Calculated properties

## a single Mo adatom on Pt(111) with a quarter monolayer of Cl
r²SCAN+rVV10 results
remark: this method missed its lab check on metal adatoms; it has partly or wholly broken a bond of the surface; the program warned about an electronic state; the slab's magnetism may be an artefact; the clean slab's structure differs between functionals; the added element's arrangement is assumed
adsorption energy referenced to the isolated gas-phase atom (negative if bound): -7.279 eV

## amorphous indium gallium zinc oxide with an atomic ratio of In:Ga:Zn = 2:3:1, O atom (of a hydroxyl; neighbours In at 2.18 Å (which has 6 O), In at 2.35 Å (6 O), In at 2.36 Å (6 O); H at 0.974 Å; 0.97 Å from the defect) at interstitial H (charge +1; as a hydroxyl; nearest metals In at 2.7 Å, In at 2.8 Å, In at 2.9 Å, In at 2.9 Å and In at 3.0 Å), 1 eV broadening, energy scale calibrated to ZnO's measured peak
r²SCAN with half a core hole results
remark: such values missed their lab check; a learned potential made the glass
E_onset (O K-edge, σ = 0.25 Mb): 533.46 eV
intensity-weighted mean energy of the O K-edge absorption (528–548 eV): 539.55 eV
X-ray absorption peak energy Ep (O K edge, 1st of 4 peaks): 534.7 eV
O K-edge NEXAFS peak energy (2nd peak out of 4): 536.9 eV
oxygen K-edge NEXAFS peak position (3rd peak out of 4): 538.9 eV
E_peak (O K-edge XAS, peak 4 of 4): 541.6 eV

## reaction HCl* → Cl* + H* on Ru/Si-terminated CsCl-type RuSi(110) precovered with 3.1 Cl per nm², 0.97 nm² cell
harmonic transition-state theory on optB88-vdW//rev-vdW-DF2 results
remark: the same calculation in rev-vdW-DF2 missed its lab check on clean surfaces' barriers
log10 of the reverse rate constant in s⁻¹ at 300 °C, per site at unit coverages: 4.9

## tetragonal HfSiO4 (I4_1/amd, #141), scandium substituting for hafnium (Sc_Hf), charge 0, spin 1/2, about C1 symmetry, nucleus: O with 1 Si at 1.61 Å and 2 Hf at 2.12 to 2.26 Å, 2.63 Å from the atom with the most spin
HSE06 results
remark: a lower, rearranged state exists
PAW-sphere p spin population of the atom: 0.035 electrons

## AlH2(dmap) adsorbed on Al-terminated NiAl(100), dmap: 1-dimethylamino-2-propoxide
rev-vdW-DF2 results
remark: this method missed its lab check
E_ads (negative if bound): -3.26 eV
formation energy referenced to solid Al and gas-phase CH4, H2O, NH3 and H2: 0.47 eV

## amorphous In2O3, In atom (bonded to 4 O at 2.04 to 2.12 Å) (the higher in coupling of 2 such), defect-free, quenched sample 7
HSE06 on r²SCAN geometries results
remark: such values missed their lab check, which had only other elements; a learned potential made the glass
quadrupole coupling constant C_Q of ¹¹⁵In: 272 MHz

## amorphous Ga-Zn-O with Ga:Zn = 1:1, O atom (bonded to 2 Ga and 1 Zn at 1.85 to 1.95 Å) (the lower in coupling of 2 such), defect-free, quenched sample 8
HSE06 on r²SCAN geometries results
remark: such values missed their lab check; a learned potential made the glass
¹⁷O quadrupolar coupling constant C_Q: 5.10 MHz

## cleavage of the Si–Cl bond in the Si(SiH3)3–Cl cluster model of halogen-etched silicon by OH⁻ in aqueous solution, 6 further explicit waters, etchant at 1 mol/L, direct path with no adduct
PBE0-D3(BJ)/SMD//B3LYP-D4 results
remark: this method missed its lab check; rough, as its top isn't a saddle
Gibbs free energy barrier at 25 °C (largest rise from the reactants or any preceding minimum): 30.6 kJ mol⁻¹
log10 k (Eyring, per bond, k in s⁻¹, 25 °C, 1 M etchant): 7.4

## cubic ordered Ga0.875Al0.125As (F-43m, #216), rhenium substituting for gallium (Re_Ga), an ordered alloy, on the 4a site with 4 As neighbours at a mean 2.46 Å
HSE06 results
remark: spin-orbit coupling matters here, and is left out; less sure for a partly filled d or f shell
ε(0/+1) − Ev: 0.31 eV
Ec − ε(0/+1): 1.17 eV

## hydroxylated α-Al2O3(0001), with 15.3 bridging OH per nm², band of the O-H stretch of hydrogen-bonded OH bonded to two Al (the lower in wavenumber of 2 such; one mode per cell) at the reacting site before the step O-SiMe3* + Al2Me6 → O-Al2Me5* + SiMe4 (earlier: SiMe3(NMe2) binds at O-H and loses NMe2 as HNMe2), 1.4 nm² cell
GGA-PBEsol results
remark: not checked against measurements
infrared band strength per cell for out-of-plane polarisation: 0.0 km/mol

## combined attack of H3PO4 and H3O⁺ on Si(OH)3–OB(OH)2 with Si–O bond rupture in water (molecular model of borosilicate glass), 3 further explicit waters, etchant at 1 mol/L, its parts already together, associative path
r²SCAN-D4/SMD//B3LYP-D4 results
remark: this method missed its lab check; the change with temperature is unreliable
log10 k (Eyring, per bond, k in s⁻¹, 80 °C, 1 M preassociated etchant): 2.3
log10 k (Eyring, per bond, k in s⁻¹, 160 °C, 1 M preassociated etchant): 2.2

## Ti at the Σ9 symmetric tilt grain boundary with [1-10] tilt axis and (221) habit plane in fcc Ir, one solute atom per 0.89 nm²
r²SCAN results
remark: only its sign was checked against measurements
Rice-Wang ΔW_sep per solute, most favorable free-surface site on either side of the fracture (< 0 embrittling): -0.35 eV
Δ(2γ_int), solute at its most stable site on either fracture surface: -0.06 J/m^2

## unsaturated bond on a Ga atom bonded to three N atoms, close to the interface of SiO2 on the polar faces of Al0.25Ga0.75N, 0.6 Å into the Al0.25Ga0.75N from interface 1, the metal face, (0001), of Al0.25Ga0.75N against SiO2, total charge 0, reaction: among the atoms of Ga-H + HF, a step that breaks Ga-H and O-H and forms Al-F, Ga-O, Ga-O and H-H
HISS + transition-state theory with a kT/h prefactor results
remark: one path at one site in one model; a more direct path may be much lower; may include a change elsewhere in the stack; more than one step, with one saddle converged; not checked against measurements
log10 of the ZPE-corrected forward rate constant in s⁻¹ at 125 °C: 2.2
log10 of the ZPE-corrected forward rate constant in s⁻¹ at 400 °C: 6.8
log10(k_reverse [s⁻¹]) at 125 °C, incl. ZPE: 10.8
log10(k_reverse [s⁻¹]) at 400 °C, incl. ZPE: 11.9

## adsorbed N2H4 on Ru(0001) with preadsorbed CH3 at 5.9 per nm², 1.02 nm² cell
rev-vdW-DF2 results
net charge of the adsorbed species by Bader analysis: 0.18 e
work function change upon adsorption, ΔΦ: -0.55 eV
top harmonic vibrational frequency of the adsorbed species: 3373 cm^-1

## amorphous In-Ga-O with In:Ga = 1:2, O atom (bonded to 1 In and 2 Ga; 3.15 Å from the defect) at interstitial H (charge +1; as a hydroxyl; nearest metals Ga at 2.4 Å, Ga at 2.5 Å, In at 2.5 Å, Ga at 2.6 Å and In at 2.8 Å)
HSE06 on r²SCAN geometries results
remark: such values missed their lab check; a learned potential made the glass
¹⁷O quadrupolar coupling constant C_Q: 5.93 MHz

## thermal ALD of TiSi on Si-terminated TiSi(210) (axes b < c < a) from TiCpCl3, then SiCl4, then H2, doses: 10 Pa for 2 s then 100 Pa for 10 s then 100 Pa for 10 s, with 5 s purges
a mean-field microkinetic model on rev-vdW-DF2 (worse than guessing on published processes) results
remark: this model missed its lab check; the model has no sink for the precursor's carbon, so any that stays limits growth; some by-products' volatility is assumed; no growth of TiSi, with solid TiC favoured; that may be false, as this functional puts deposition too far uphill
net Si growth per cycle at 100 °C: 0.00 atoms/nm²
net Ti growth per cycle at 100 °C: 0.00 atoms/nm²
net Si growth per cycle at 200 °C: 0.00 atoms/nm²
net Ti growth per cycle at 200 °C: 0.00 atoms/nm²

## amorphous Ga-Zn-O with Ga:Zn = 5:1, Ga atom (bonded to 4 O; 3.38 Å from the defect) at an O vacancy (charge +2; the missing O was bonded to 3 Ga; nearest metals Ga at 1.7 Å, Ga at 2.4 Å, Ga at 2.7 Å, Ga at 2.9 Å and Ga at 3.2 Å)
HSE06 on r²SCAN geometries results
remark: such values missed their lab check; a learned potential made the glass
⁷¹Ga C_Q: 14.2 MHz

## SnF4 (001), reaction Sn* + 4 F* + 3 Hdmae(g) → Sn vacancy + SnF(dmae)3(g) + 3 HF(g) (dmae = 2-dimethylaminoethoxide) at a top Sn atom (originally bonded to 6 F), 1.65 nm² cell
ωB97M-V//r²SCAN+rVV10 results
remark: r2SCAN+rVV10 missed its lab check on which materials etch
net reaction energy per atom removed: 3.48 eV

## GaAs, arsenic-oxygen pair (As_Ga–O_As), charge 0, spin 1/2, about C3v symmetry, nucleus: As with 3 Ga at 2.45 to 2.48 Å and 1 As at 2.49 Å, 2.49 Å from the atom with the most spin, mean of 3 alike
DD-PBE0 on HSE06 geometries results
remark: this charge is never the stable one; the cell is far too small for this state
arsenic-75 quadrupolar coupling constant CQ: 102 MHz
Voronoi spin population of the atom: 0.028 electrons

## organosilica glass (SiCOH) with equimolar CH3 and Si (model composition Si22C22O33H66), reaction Si-O + H2S → Si-SH + H-O of one molecule with one Si-O bond, at one 1.65 Å bond picked for a low product, with the attacked Si bonded to 3 O and 1 C, and the leaving O to 2 Si at an angle of 128° to the bond
r²SCAN+rVV10 results
remark: this method missed its lab check on reaction energies; the glass is a bond-switching model
G(products) − G(reactants) at 25 °C with each gas at 1 bar: 0.65 eV
G(products) − G(reactants) at 400 °C with each gas at 1 bar: 1.24 eV
G(products) − G(reactants) at 900 °C with each gas at 1 bar: 1.97 eV

## the gas-phase reaction Ba(OMe)2 → Ba(OMe) + OMe
a collision-limit estimate on ωB97M(2)//PBE0-D3(BJ) results
remark: not checked against measurements
log10 k∞ (s⁻¹), upper bound, 200 °C: -24.9
log10 k∞ (s⁻¹), upper bound, 300 °C: -17.6
log10 k∞ (s⁻¹), upper bound, 400 °C: -12.5

## monoclinic ZrO2 (P21/c), Ta on Zr's site next to Y on Zr's site, charge -1, spin 1/2, about C1 symmetry, nucleus: Y with 7 O at 2.18 to 2.37 Å, part of the defect, 3.34 Å from the atom with the most spin
r²SCAN on HSE06 geometries results
remark: hardly checked against measurements for such a metal; the isotropic part lacks core polarization
⁸⁹Y isotropic hyperfine coupling constant: -0.60 MHz
⁸⁹Y uniaxial hyperfine constant (A∥ − a_iso)/2: -0.15 MHz

## OH-terminated m-HfO2(-111) (terminal OH: 2.3 nm⁻², bridging OH: 2.3 nm⁻²), N atom (bonded to 2 C and Hf; one of 4 alike) of intact adsorbed Hf(NEt2)4, coverage 0.57 per nm²
r²SCAN ΔSCF on r²SCAN+rVV10 geometries results
remark: not checked against measurements; at best metastable, as a reacted form is lower
nitrogen 1s core-electron binding-energy shift relative to N bonded to 2 C and Hf in gaseous Hf(NEt2)4: -0.58 eV
initial-state part of the N 1s shift (relative to N bonded to 2 C and Hf in gaseous Hf(NEt2)4): 0.22 eV
final-state (screening) part of the N 1s shift (relative to N bonded to 2 C and Hf in gaseous Hf(NEt2)4): -0.80 eV

## a shorted capacitor of tetragonal (P4mm) BaTiO3 (001) between VN(001) electrodes, 16 cation planes thick, ending in TiO2 below and BaO above, rock-salt VN strained to fit the film, abrupt single-domain model, polarized away from the top interface, planes counted from the interface that the polarization points away from
r²SCAN+rVV10 results
remark: not checked against measurements
mean QTAIM charge of the cations in cation plane 1: 1.50 e
mean QTAIM charge of the cations in cation plane 2: 2.18 e
mean QTAIM charge of the cations in cation plane 3: 1.56 e
mean QTAIM charge of the cations in cation plane 4: 2.25 e
mean QTAIM charge of the cations in cation plane 5: 1.56 e
mean QTAIM charge of the cations in cation plane 6: 2.27 e

## bare (0001) face of beta-Si3N4, C atom (in CF2; bonded to 2 F, and to N of the surface) of reacted CF4 (split into CF2 (on N) and 2 × F (on Si)), coverage 0.67 per nm²
r²SCAN ΔSCF on r²SCAN+rVV10 geometries results
remark: not checked against measurements; the surface is metastable, as it has a lower form; other products may be lower; less sure, as electrons probably drifted into a level that the hole pulls down
C 1s core-level shift with respect to C bound to 4 F atoms in gaseous CF4: -5.36 eV
C 1s final-state shift (screening part only) vs. C bonded to 4 F in CF4(g): -2.48 eV

## beta-Ga2O3, iron substituting for gallium (Fe_Ga), octahedral Ga site, charge +1, 2 unpaired electrons
HSE06 (partly with r²SCAN force constants) + T-matrix results
remark: not checked against measurements; the defect's scattering is probably a little low; a charged defect's resonance can depend on the cell's size; leaves out scattering by the defect's spin or reorientation; the change in the bonds probably reaches beyond the atoms calculated
frequency of the lowest phonon-scattering resonance, sharp or broad, determined from scattering phase shifts: 5.0 THz

## gas-phase oxidative-addition pathway from Pt(CH2CHCH2)2 + H2O to PtH(CH2CHCH2)2(OH)
ωB97M-V//ωB97X-D3(BJ) results
Eckart tunneling coefficient of the highest-lying transition state at 100 °C: 2.1
Eckart tunneling coefficient of the highest-lying transition state at 200 °C: 1.6
Eckart tunneling coefficient of the highest-lying transition state at 300 °C: 1.4
Eckart tunneling coefficient of the highest-lying transition state at 400 °C: 1.2

## amorphous Ga-Zn-O with Ga:Zn = 2:1, Ga atom (neighbours O at 1.94, 1.95, 1.99 and 2.06 Å; H at 1.61 Å; nearest metal Ga at 2.77 Å; 1.61 Å from the defect) at interstitial H (charge -1; as H on metal; nearest metals Ga at 1.6 Å, Zn at 2.1 Å, Ga at 2.3 Å, Ga at 2.9 Å and Ga at 3.1 Å)
HSE06 on r²SCAN geometries results
remark: such values missed their lab check; a learned potential made the glass; usually not the lowest form at this charge; includes a lasting rearrangement of the glass
⁷¹Ga C_Q: 36.9 MHz
ηQ: 0.66

## AlN, vanadium substituting for aluminum, in its lowest form at each charge
DD-r²SCAN results
remark: not checked against measurements
P_min (q = +1, EF at VBM), lowest principal value of the elastic dipole tensor Pij (P > 0 for expansion): -1.0 eV
intermediate principal value of the force dipole tensor (elastic dipole, positive for dilation of the crystal) in the +1 charge state, EF at the valence band top: 0.2 eV
largest elastic dipole eigenvalue at charge +1, Fermi energy at the valence-band maximum (positive if the lattice expands): 6.2 eV

## amorphous In-Ga-Zn oxide (In:Ga:Zn = 1:2:1), O atom (bonded to 1 In, 1 Ga and 1 Zn at 1.82 to 2.14 Å), defect-free, quenched sample 5
r²SCAN results
remark: such values missed their lab check; a learned potential made the glass
¹⁷O quadrupolar coupling constant C_Q: 4.75 MHz
ηQ: 0.73

## bare, unpassivated NiSi(010) (space group No. 62, Pnma setting, b shortest), surface Si atom (bonded to 4 Ni and Si, and to I of the adsorbate; level with the adsorbate-free surface's top heavy atom) beside intact adsorbed SiI4, coverage 0.89 per nm²
PBEsol ΔSCF on r²SCAN+rVV10 geometries results
remark: its lab check passed, but had no case like this; the thin slab distorts; the surface is metastable, as it has a lower form; partly dissociated, with a bond stretched by over 18%; at best metastable, as a reacted form is lower
BE(Si 2p3/2) relative to the Fermi edge with single-line experimental calibration: 99.94 eV
XPS chemical shift of Si 2p3/2 from the substrate component: 0.17 eV

## CH3C(C)CH on the Al/Cu-terminated (101) facet of the θ phase of CuAl2
RPBE//rev-vdW-DF2 results
remark: the same calculation in rev-vdW-DF2 missed its lab check
ΔE_form (ref. CH4(g) and H2(g)): 5.76 eV